Computed values

With rev-vdW-DF2, we obtain for interstitial S inside the layer in free-standing monolayer MoSSe (Janus 2H) (remark: the same atoms are lower as another defect; such values missed their lab check) a transition level ε(0/-) measured from the VBM of 1.92 eV, a transition level ε(0/-) measured down from the CBM of -0.30 eV and a (0/-1) transition level referenced to vacuum of -3.95 eV. Calculations on the reaction O-[C6H15Si]* + Hf(NMe2)4 → O-Hf(NMe2)3* + [C6H15Si]NMe2 (Hf(NMe2)4 = tetrakis(dimethylamido)hafnium) at a full inhibitor layer of butyl(dimethylamino)dimethylsilane (bound by SiMe2(nBu)(NMe2) + H* → SiC6H15* + C2H7N; 2.1 per nm²), less one molecule per cell, on a-SiO₂ (4.1 OH/nm²) (1.45 nm² slab cell, gas phase at 10 Pa) with transition-state theory on HSE06-D3(BJ)//r²SCAN+rVV10 (remark: not checked against measurements; an unconfirmed saddle; one patch of a glass that a learned potential made; the slab has a lower form; with estimated vibrations) yield a log10 of net reaction events per site per second at 150 °C, disregarding competing reactions of -18.3, a log10 of net reaction events per site per second at 250 °C, disregarding competing reactions of -15.8 and a log10 of net reaction events per site per second at 350 °C, disregarding competing reactions of -14.1.